1. monoclinic HfO2 (P21/c), N on O's site, charge +2, spin 1/2, on the O site with 3 Hf at a mean 2.08 Å, about C1 symmetry: HSE06 total net spin on hafnium atoms 0.01 electrons, total net spin on nitrogen atoms 0.78 electrons, total net spin on oxygen atoms 0.21 electrons
2. monoclinic Hf1 O4 Zr1 (#7), oxygen divacancy, polar orthorhombic phase, Hf and Zr in alternate (001) planes, charge -1, spin 1/2, on the O site with 2 Hf and 2 Zr at a mean 2.19 Å and the O site with 2 Hf and 2 Zr at a mean 2.19 Å, about C1 symmetry: DD-PBE0 on HSE06 geometries (remark: this charge is never the stable one) total net spin on hafnium atoms 0.23 electrons, total net spin on oxygen atoms 0.26 electrons, total net spin on zirconium atoms 0.51 electrons